Computed values

## amorphous In-Ga-Zn-O (In:Ga:Zn = 3:1:1), O atom (neighbours In at 2.01 Å (which has 4 O), In at 2.14 Å (5 O), In at 2.24 Å (6 O); 2.52 Å from the defect) at an O vacancy (charge 0; the missing O was bonded to 2 In and 1 Ga; nearest metals In at 1.6 Å, Ga at 1.7 Å, In at 2.2 Å, In at 3.1 Å and Zn at 3.5 Å)
r2SCAN with a full core hole results
remark: such values missed their lab check; a learned potential made the glass
ΔE_onset (O K-edge XAS, relative to the same atom without the defect): -0.26 eV
shift of the intensity-weighted mean energy of the O K-edge absorption vs. the same atom with the defect absent: -0.20 eV

## amorphous Ga-Zn oxide (Ga:Zn = 2:1), O atom (neighbours Ga at 1.85 Å (which has 4 O), Zn at 1.87 Å (3 O), Zn at 1.96 Å (4 O); 2.86 Å from the defect) at an O vacancy holding one H (charge +1; as H on metal; the missing O was bonded to 2 Ga and 1 Zn; nearest metals Ga at 2.1 Å, Zn at 2.4 Å, Ga at 2.5 Å, Ga at 2.6 Å and Zn at 3.2 Å)
HSE06 on r2SCAN geometries results
remark: such values missed their lab check; a learned potential made the glass
C_Q(¹⁷O): 6.07 MHz
asymmetry η_Q of the quadrupole coupling tensor: 0.37

## Ru(acac)3 adsorbed on Ru(0001) precovered with 3.1 C2H5 per nm², 1.59 nm² cell, acac: acetylacetonate
rev-vdW-DF2 results
d(C–H) in the adsorbate: 1.15 Å

## Ga1 N1, Be–Mn complex (Be_i–Mn_Ga), most stable geometry for each charge state
hybrid DFT (HSE06) results
remark: not checked against measurements
V_rel (q = +1, E_F = VBM): 8.9 Å³
ΔV_rel (q = +1, E_F = E_C): 15.0 Å³
biaxial strain coefficient of the formation energy ((001) plane, tensile strain positive) in charge state +1, Fermi energy at the valence-band maximum: -119 meV/%
strain derivative of the defect formation energy for uniaxial stress along [100] (tensile strain positive), charge state +1, E_F at the VBM, minimum over defect orientations: -49 meV/%
maximum strain derivative of the defect formation energy over orientations, uniaxial tension along [100], charge state +1, Fermi level at the VBM: -24 meV/%